Computed values

HISS gives S on Si's site with added H near the interface of pseudomorphic Si0.75Ge0.25 on Si(001) (3.4 Å into the Si from interface 1) (remark: one site in one model; the same calculation in HSE06 missed its lab check) an E(+1/0) − E_V, with E_V of Si0.75Ge0.25 of 1.04 eV. TASK predicts that a Si vacancy near the interface of SiO2 on Si0.75Ge0.25(001) strained to Si (3.5 Å into the Si0.75Ge0.25 from interface 1) (remark: one site in one model; one charge is only metastable; the defect moves or rebonds away from this site; a nearby site is lower; a lower state of another sort isn't counted; includes a wider rearrangement of the stack; the same calculation in HSE06 missed its lab check) has an E(+2/0) − E_V, with E_V of Si0.75Ge0.25 of -0.30 eV. HSE06 hybrid DFT gives V_Si near the interface of HfO2-capped SiO2 on Si0.75Ge0.25(001) strained to Si (3.1 Å into the Si0.75Ge0.25 from interface 4, the lower (001) face of Si0.75Ge0.25 against SiO2, at a site bonded to 2 Ge + 2 Si) (remark: one site in one model; one charge is only metastable; a nearby site is lower; a lower state of another sort isn't counted; not converged with the cell's size; this method missed its lab check) an E(+1/0) − E_V, with E_V of Si0.75Ge0.25 of -0.03 eV, a conduction band minimum of Si0.75Ge0.25 minus the (+1/0) charge transition level of 0.95 eV, an ε(+1/0) − E_VBM, a-HfO2 of 3.46 eV, a conduction band minimum of amorphous HfO2 minus the (+1/0) charge transition level of 2.10 eV, an ε(+1/0) − E_VBM, a-SiO2 of 4.03 eV and a conduction band minimum of amorphous SiO2 minus the (+1/0) charge transition level of 3.45 eV.